Simulation summary

Compound, Space group, Case, Functional, Remark, Result
anatase TiO2(001) hydroxylated to 4.7 terminal OH groups/nm², -, "N atom (in C8H20N2Ti; bonded to 2 C and Ti; one of 2 alike) of the adsorbed product of the step O-H* + O-Ti(NEt2)3* → (O)2Ti(NEt2)2* + HNEt2 (earlier: Ti(NEt2)4 binds at O-H and loses NEt2 as HNEt2), coverage 0.78 per nm²", HSE06 ΔSCF on r2SCAN+rVV10 geometries, "its lab check passed, but had no case like this; the real surface's full reconstruction is left out; the product may have lower forms", "core-level N 1s binding energy (from the vacuum level of the adsorbate-free surface, calibrated to one measured line) 403.05 eV"
pristine (111) facet of Cu, -, "ordered monolayer of the alcohol C10H5F17O (R-OH → RO* + ½ H2, R = 1H,1H,2H,2H-perfluorodecyl), 2.6 molecules per nm², 1 per cell", BEEF-vdW on rev-vdW-DF2 geometries, this kind of calculation missed its lab check; such changes were mostly too negative, change in work function on coating 0.24 eV
H/Si0.5Ge0.5(100)-(2×1) (1 H per dimer atom) + HCl (0.8 nm⁻²), -, "recoil ejection of SiCl from the surface, kick along the outward normal to the group SiCl as a whole, which has 1 Si-Si and 2 Si-Ge bonds to the surface and whose Si lies 1.93 Å below the highest atom, 1.22 nm² cell at 0 K", r2SCAN meta-GGA, Bader's method divides the host's own bonds unreliably, Bader charge of the kicked Si (before the kick) 0.80 e; mean Bader charge of the Ge bonded to it (before the kick) 0.01 e; mean Bader charge of the Si bonded to it (before the kick) 0.19 e
gallium mononitride (GaN), -, "Al substitutional on Ga complexed with interstitial Be (Al_Ga–Be_i), charge +2, Cs symmetry, local vibrational mode: the 4th highest of 10 found about its light atoms, mostly of atoms other than the defect's Be and Al", r2SCAN meta-GGA, further local modes may be missing; may lie within the host's longitudinal optical band, share of the mode's kinetic energy (on an N 1.67 Å from the defect's Be) 0.02
hydroxylated α-Al2O3(0001) termination with 15.3 μ-OH/nm², -, "W atom (in C10H24N3W; bonded to 3 N, and to 3 O of the surface) of the adsorbed product of the step O-H* + W(NtBu)2(NMe2)2 → O-W(NtBu)2(NMe2)* + HNMe2, coverage 0.73 per nm²", r2SCAN+rVV10, the product may have lower forms, shortest bond length W-N 1.75 Å; longest bond length W-N 2.02 Å; shortest bond length W-O (to the surface) 2.00 Å; longest bond length W-O (to the surface) 2.43 Å; height above the adsorbate-free surface's top heavy atom 1.7 Å
monoclinic hafnium(IV) oxide, P2_1/c, "Er substitutional on Hf (Er_Hf), charge -1, no free-carrier scattering, 1e20 defects/cm³, averaged over directions", PBEsol (partly with r2SCAN force constants) + T-matrix and Boltzmann transport, the same calculation in r2SCAN missed its lab check on dopants that give free carriers; the defect's scattering is probably a little low; the host's anharmonic force constants fit less well than usual, lattice thermal conductivity at 300 K (with only the defect's force-constant change) 12.7 W/(m K)
gas-phase dissociative ionization e⁻ + Cr(CO)4(NMe3) → Cr(CO)4 + NMe3⁺ + 2 e⁻, -, -, B2GP-PLYP-D3(BJ)//ωB97X-D3(BJ), not checked against measurements, thermochemical threshold energy at 0 K 9.55 eV
baddeleyite (zirconium(IV) oxide), -, "Nb substitutional on Zr complexed with an O self-interstitial (Nb_Zr–O_i), charge -2, spin 1/2, about C1 symmetry, nucleus: Nb with 8 O at 2.04 to 2.39 Å, part of the defect and with the most spin", HSE06 hybrid DFT, "transition-metal guests' couplings missed their lab check; the orbital term is left out, and may be large", axial ⁹³Nb hyperfine coupling b (A∥ = a + 2b) 98.4 MHz
ordered Hf0.5Zr0.5O2, Pc, "W substitutional on Hf complexed with interstitial H (W_Hf–H_i), polar orthorhombic phase, Hf and Zr in alternate (001) planes, charge -2, spin 1/2, about C1 symmetry, nucleus: Zr with 7 O at 2.05 to 2.22 Å, 3.44 Å from the atom with the most spin", r2SCAN on HSE06 geometries, not checked against measurements, quadrupole coupling eQVzz/h of ⁹¹Zr -14.1 MHz
"NbI5 on Si-precovered (13.7 nm⁻²), Si-terminated NbSi2(10-12)", -, 1.53 nm² cell, optB88-vdW//rev-vdW-DF2, the same calculation in rev-vdW-DF2 missed its lab check on clean surfaces; the surface itself rearranges; an adsorbed state may be short-lived; it may split as it lands; the layer has a lower arrangement that the search missed, change in adsorption energy from the clean surface (positive if weaker) 0.67 eV
cubic strontium titanium trioxide, Pm-3m, Au substitutional on Ti (Au_Ti), r2SCAN with HSE06 band edges, "spin-orbit coupling matters here, and is left out; less sure for a partly filled d or f shell; the host's gap is unsure", transition level above valence band (-1/-3) 2.53 eV; transition level below conduction band (-1/-3) 0.80 eV
elemental rhodium (Rh), Fm-3m, "(111) cleavage with C occupying interstitial sites on the fracture plane, 4.0 C per nm² or 1 per 4 primitive cells of the plane, neutral cell, cut between atomic planes 2.19 Å apart, with C on the relaxed surface after cleaving", r2SCAN meta-GGA, r2SCAN probably overstates the clean faces' magnetism, work function (of the face with C) 5.66 eV
AlIr, Pm-3m, "Co diffusion via vacancies, on Ir's site, paired with a vacancy of Ir", r2SCAN meta-GGA, -, Bader charge of Co (at the transition state) -1.15 e; magnetic moment of Co (at the transition state) 1.36 μB; relaxation volume (at the transition state) -0.8 Å³; shortest Co-Al distance (at the transition state) 2.26 Å; shortest Co-Ir distance (at the transition state) 2.88 Å
α-cristobalite SiO2(101) with 4.9 Q3 silanols (single Si-OH) per nm², -, "reaction O-VCl3* + NH3 → O-VCl2(NH2)* + HCl (co-reactant's ligand exchange; following O-H* + VCl4 → O-VCl3* + HCl; the grafted V is bonded to one O and one OH of the surface), 1.63 nm² cell", HSE06-D3(BJ)//r2SCAN+rVV10, r2SCAN+rVV10 missed its lab check on barriers; a lower path may exist, "activation barrier (from the adsorbed state) 1.77 eV; transition-state energy (relative to the separated reactants) 0.40 eV; reverse barrier (from the adsorbed products) 0.17 eV; overall barrier (largest rise from any state to a later one, desorption included) 1.86 eV"
"Si(111), with one OH on each top Si atom", -, "ordered monolayer of the aminosilane C16H37NSi (O-H* + R-SiMe2(NMe2) → O-SiMe2R* + HNMe2, R = dodecyl), 3.13 molecules per nm², 2 per cell", r2SCAN+rVV10 on rev-vdW-DF2 geometries, not checked against measurements; includes a rearrangement of the surface, "reaction energy per molecule (from the uncoated surface and the gas, negative if favourable) -1.32 eV"
in-plane diffusion of Si in the Σ3 (112)/[1-10] symmetric tilt GB of BCC Mo, -, -, r2SCAN meta-GGA, this method missed its lab check, "activation energy including any defect formation (along [1-10]) 4.00 eV; activation energy including any defect formation (along [11-1]) 3.91 eV; activation energy in the easiest direction minus the bulk's -0.33 eV; activation energy in the easiest direction minus the bulk's, plus the segregation energy -0.52 eV"